Simulation summary

Calculations on Cu4ZrSe4 (I-42m) with r²SCAN yield a static permittivity of 10.